Calculated properties

At the PBEsol level, V_Si on Si-terminated C11b WSi2(001) (ideal surface with the energetically preferred termination) (remark: the same calculation in r2SCAN missed its lab check on pure metals' adatoms; this ideal face wouldn't be stable in equilibrium) shows a diffusion barrier Em of 1.01 eV.
According to r2SCAN+rVV10//rev-vdW-DF2, H transfer to the surface (SiHCl3* → SiCl3* + H*) on the Si-terminated Mo3Si(110) slab with a preadsorbed I layer of 5.9 atoms nm⁻² (periodic surface cell of 1.35 square nanometres) (remark: the same calculation in rev-vdW-DF2 missed its lab check on clean surfaces' barriers; the barrier may be too high, as the path starts above the reactants' lowest state; the layer rearranges into a higher form than its reference, and a lower one may exist; it binds differently on the clean surface; the clean surface's value is doubtful) has an ETS(covered) − ETS(clean), both relative to the gas phase of 1.98 eV.
At the HISS level, C on O's site in rutile SnO2 [P42/mnm] (net spin 0 μB at charge +4 and 1 μB at charge +3, in a metastable form at charge +4 and +3) (remark: it has rearranged away from the named sites; one charge is never the lowest (negative U); the same atoms are lower as another defect; an unsure charge correction; such values missed their lab check) shows a Franck–Condon shift dFC in charge state +4, from the geometry of charge state +3 of 1.47 eV, a Huang-Rhys parameter for charge state +4, from the relaxed geometry of charge state +3 of 39, an effective mode energy in charge state +4, one-dimensional +4/+3 configuration coordinate of 34 meV, an effective mode energy in charge state +3, one-dimensional +4/+3 configuration coordinate of 33 meV and a full width at half maximum of the emission band at 0 K for hole capture at charge +3 of 0.58 eV.
According to r2SCAN on HSE06 geometries, F on C's site next to vanadium (V, which isn't a vacancy) on Si's site in 4H-SiC [P63mc] (4H polytype, charge +2, spin 1, on the hexagonal site of C and the quasi-cubic site of Si, about C1 symmetry, nucleus: C with 3 Si at 1.85 to 1.86 Å and 1 V at 2.00 Å, 2.0 Å from the atom with the most spin) (remark: in a test radical the isotropic part was over 25% off the all-electron value) has a ¹³C isotropic hyperfine parameter a_iso of -12.3 MHz and a ¹³C anisotropic hyperfine parameter b (A∥ = a + 2b) of 0.41 MHz.
At the r2SCAN on HSE06 geometries level, a Li–S defect pair (LiZn–SO) in wurtzite ZnO [P63mc, hexagonal] (charge 0, spin 1/2, about Cs symmetry, nucleus: O with 1 Li at 1.88 Å and 3 Zn at 1.94 to 1.95 Å, 3.17 Å from the atom with the most spin) (remark: this charge is never the stable one) shows a ¹⁷O quadrupolar coupling constant CQ of 2.94 MHz and a N↑ − N↓ in the atom's Voronoi cell of 0.061 electrons.
At the LDA on r2SCAN+rVV10 geometries level, an unsupported 6-cation-layer (001) slab cleaved from ferroelectric o-Hf0.5Zr0.5O2 (Pca21) (polar c axis, alternate Hf and Zr layers, 1 × 2 in-plane cell, OH⁻/H⁺ passivation (2 of each, OH⁻ on the positive face, H⁺ on the negative face), 2 Ga-for-Hf substitution and 1 O vacancy per 53 Å² cell, dopants in the outermost cation plane at the positive face) (remark: not checked against measurements; sensitive to the arrangement of H) shows a doping-induced change in the vacuum level difference (positive polar surface minus negative polar surface) of 0.04 eV.
At the BEEF-vdW on rev-vdW-DF2 geometries level, an ordered monolayer of the phosphonic acid C18H39O3P (R-PO(OH)2 → RPO3H* + ½ H2, R = octadecyl) on pristine Ru(0001) (remark: this kind of calculation missed its lab check) shows a surface density that minimises the energy per adsorbed molecule (3.17, 3.97 and 4.54 compared) of 3.97 molecules/nm².
According to HSE06 on r2SCAN geometries, an O atom (bonded to 1 In, 1 Ga and 1 Zn; 2.81 Å from the defect) at an O vacancy holding one H (charge +1; as H on metal; the missing O was bonded to 2 Ga and 1 Zn; nearest metals Ga at 1.6 Å, Zn at 2.6 Å, Ga at 2.7 Å, Ga at 2.9 Å and Ga at 3.1 Å) in amorphous mixed oxide of indium, gallium and zinc in the atomic proportions 1:2:1 (remark: such values missed their lab check; a learned potential made the glass) has a C_Q(¹⁷O) of 5.17 MHz.